DFT results

When a two-dimensional structure of sudovikovite (PtSe2) (4-layer stack) is calculated with rev-vdW-DF2, the cleavage energy is 0.44 J/m2.
When MnP-type CrP (Pnma, orthorhombic) is calculated with PBEsol, the N(E) within ~0.2 eV of E_F is 0.822 states/eV per atom.
When Bi2Na2SO3 (Imm2, orthorhombic) is calculated with r²SCAN, the crystal density is 5.604 g/cm³, the mean nearest-neighbour distance is 2.330 Å, the a-axis length is 4.668 Å, the unit cell dimension b is 4.736 Å, the unit-cell parameter c is 14.58 Å and the average distance between S and its 6 nearest neighbours is 3.014 Å.
Experiment gives GeBiSbTe4 (trigonal, R-3m) a band gap of 0.2 eV. We ran HSE06 on GeBiSbTe4 (R3m, rhombohedral) and found that its theoretical minimum vertical band gap is 0.427 eV.
When a (110) slab of zincblende AlP (15.5 Å thick film) is calculated with HSE06@PBE, the ionisation energy is 6.20 eV.
When a (010) slab of monoclinic HfO2 (P21/c, monoclinic) (7.8 Å thick film) is calculated with LDA, the surface energy γ is 3.12 J/m2.
We ran PBEsol on a film, in (10-10) orientation, of PtPd3Te4 (thickness ≈ 7 Å, S substituted for the outermost Te) and found that its mean nearest-neighbour distance is 2.604 Å, its distance between the outermost atomic planes is 4.855 Å and its nearest-neighbor distance between a substituted site and the rest of the film is 2.517 Å.
We ran LDA on a (110) slab of AlZrC2 (P4/mmm, tetragonal) (11.4 Å thick film) and found that its N(E) within ~0.2 eV of E_F is 0.601 states/eV per atom.
When Nb_{Zr} in Zr2BC (R-3m, rhombohedral) (1 out of 14) is calculated with PBE, the a-axis length is 3.352 Å, the unit-cell parameter c is 16.77 Å, the mean dopant-site bond length (CN = 6) is 2.331 Å and the change in cell volume per atom is -1.359 %.
When ordered W0.5Mo0.5Te2 (Pmn21, orthorhombic) is calculated with PBE+D3(BJ), the average volume per atom is 24.3 Å^3/atom.
We ran LDA on the (11-20) surface of InGa4P5 (R3m) (5.9 Å film) and found that its ionisation energy is 5.41 eV.
We ran PBE on neutral V_{Co} in CoNiSi4 (R-3m, rhombohedral) (vs. pure elements, 24 atoms/cell) and found that its E_form is 2.93 eV.
We ran HSE06 on a two-dimensional structure of Zr3HfSe4Te4 and found that its theoretical band-gap energy is 0.22 eV.
We ran PBEsol on a (100) slab of AlFe2B2 MAB phase (7.2 Å thick film) and found that its surface energy γ is 3.30 J/m2.
Experiment gives Cu2GeSe3 (Imm2) a formation enthalpy of -173.9 kJ/mol (298 K, EMF). We ran MACE-MPA-0 (machine-learned potential) on orthorhombic Cu2GeSe3 (Imm2, orthorhombic) and found that its formation energy per atom is -0.25 eV atom⁻¹.
When a (001) slab of Ni4HfAs2 (P42/mnm, tetragonal) (7.5 Å thick film) is calculated with PBE, the surface energy γ is 1.50 J/m2.
When neutral V_{C} (site 2 of 3) in Si2CGe (Cm, monoclinic) (36 atoms/cell) is calculated with PBEsol, the average outward displacement of the defect's nearest neighbors is -0.087 Å and the maximum atomic displacement in the host lattice is 0.523 Å.
When neutral Pt_{Mo} in PtMo (P-6m2, hexagonal) ((0001) biaxial strain ε = -1%, 36-atom cell, Pt-rich limit) is calculated with PET-OMAD-S (machine-learned potential), the E_form is -0.56 eV.
When Cl substituting for Se (next to 4 Cd and 2 Mg) in Mg2SnCdSe4 (P4/mmm) (25% Cl) is calculated with PBEsol, the a-axis length is 4.047 Å, the unit-cell parameter c is 11.27 Å, the mean dopant-site bond length (CN = 6) is 2.856 Å and the change in cell volume per atom is 2.153 %.
We ran PBEsol on neutral Zn_{Hf} in cubic Laves phase Zn2Hf (24 atoms/cell) and found that its N(E) within ~0.4 eV of E_F is 0.709 states/eV per atom.
We ran PBE+D3(BJ) on NaBiAsBr (R3m) and found that its harmonic average of the effective mass of holes over crystal directions is 0.434 m0.
When MnK2Te2 (Ibam, orthorhombic) is calculated with revPBE, the max. atomic spin moment m_s is 4.553 Bohr magnetons.
When Cd3ZnTeSe3 (Amm2) is calculated with r²SCAN, the average volume per atom is 28.8 Å^3/atom.
When Sn2TiSiO8 (P3m1, trigonal) is calculated with PBE, the theoretical band-gap energy is 3.03 eV.